crystal  case  theory  remark  result
an O vacancy with added N near the interface of amorphous HfO2 on amorphous InGaZn4O7  2.7 Å into the amorphous InGaZn4O7 from interface 1  r2SCAN meta-GGA  one site in one model; one charge is only metastable; the glass itself may hold the carrier; the defect moves or rebonds away from this site; includes a wider rearrangement of the stack; an unsure charge correction; its depth differs with its charge; the same calculation in HSE06 missed its lab check  Et − Ev (+4/+3), a-InGaZn₄O₇ 1.45 eV; Et − Ev (+3/+2), a-InGaZn₄O₇ 1.64 eV
near-interface C_O in an a-Al₂O₃/a-InGaZn₄O₇ stack  in the amorphous Al₂O₃, 0.3 Å away from interface 1  TASK  one site in one model; a metastable level in HSE06; the same calculation in HSE06 missed its lab check  Et − Ev (+1/0), a-InGaZn₄O₇ 1.29 eV; Et − Ev (0/-1), a-InGaZn₄O₇ 1.87 eV